DFT results

crystal; symmetry; case; functional; calculated maximum gap around the Fermi energy [eV]; calculated HOMO-LUMO energy gap ΔEHL [eV]; total spin moment ms of the cell [Bohr magnetons]; largest local magnetic moment (spin contribution) [Bohr magnetons]
AgCu2PS4; Pmn2_1; Mo-on-P substitution (MoP), 1/4 substitution; HSE06; 0.800; 0.800; 1; 0.655